Task: estimate the r2SCAN meta-GGA result for interstitial Si in diamond-cubic Ge (Fd-3m) (charge +2).
Answer: d_Si–Ge (3 nearest Ge) 2.57 Å, Si–Ge stretching force constant for the 3 nearest Ge neighbors 3.2 eV/Å², distance between Si and its 4th closest Ge neighbour 2.58 Å, Si–Ge stretching force constant for the 4th nearest Ge atom 3.2 eV/Å², Si–Ge distance (5th to 10th nearest Ge atoms) 2.91 Å and Si–Ge stretching force constant for the 5th to 10th nearest Ge atoms 1.4 eV/Å²